crystal, space group, functional, remark, ω_max(Γ) [cm-1]
Cd3SSeTe, P3m1, DFT-PBEsol, without LO-TO splitting, 208